YHCl2 in P63/mmc, +1% uniaxial strain along [1-100], other dimensions held by DD-RSH-CAM => calculated smallest direct gap 6.589 eV
La4SbP2Te in P2/m by PET-OMAD-S (machine-learned potential) => volume 30 Å³/atom
ScInS2 in R3m, no. 160 by LAK => calculated band gap 1.4 eV
Cu2ScAlSe4 in I-42m by mBJ => mean electron effective mass 1.16 m_e
Sr2HfBiO6 in R3, no. 146 by SevenNet-l3i5 (machine-learned potential) => shear modulus (Hill average) 57.80 GPa, Young's modulus (Hill average) 149.8 GPa, elastic constant C11 233.0 GPa, elastic constant C12 105.7 GPa, elastic constant C13 85.64 GPa, elastic constant C33 135.6 GPa
Mo2AuSe4 in Fd-3m, no. 227, on the lattice of Cr2AuSe4 by LDA => net magnetic moment 0.1 μB/atom
FeIr3 in Pm-3m, -1.6% uniaxial strain along [001] by PBEsol => density of states within about 0.4 eV of the Fermi level 1.101 states/eV per atom, largest spin moment on one atom 2.232 μB, magnetocrystalline anisotropy (positive for an easy axis) -1.310 meV/atom, magnetocrystalline anisotropy per volume (positive for an easy axis) -15.77 MJ/m³, orbital moment of the most magnetic element 0.098 μB, energy relative to the unstrained cell 4.256 meV/atom
Ti2Fe2Co2AlGa in P-4m2, no. 115 by r2SCAN => bulk modulus 210 GPa
BaPdS2 in Cmcm, no. 63, -3% biaxial strain in the (001) plane by TASK (remark: doubtful) => mean electron effective mass 0.72 m_e
C8H10N2O6 in P1, no. 1, at 4.5 GPa by GW (G₀W₀@HSE06) => calculated smallest direct gap 5.479 eV
Cu2CaGeTe4 in I-42m, no. 121 by r²SCANh => calculated smallest direct gap 1.456 eV
Sr4TeSe3 in P4/mmm, no. 123 by SevenNet-0 (machine-learned potential) => volume 33 Å³/atom
cubic perovskite barium titanate, at 4 GPa by optB88-vdW (remark: doubtful) => hole mass (harmonic mean over directions) 1.099 m_e
CsMg2Be2As3 in Pmmm, no. 47 by r2SCAN => calculated band gap 1.1 eV
Mo3CrAl2C2 in P3m1 by PBEsol => volume 13 Å³/atom
Zr2PtS6 in P-31m, no. 162, +2% biaxial strain in the (0001) plane by rev-vdW-DF2 => volume 22 Å³/atom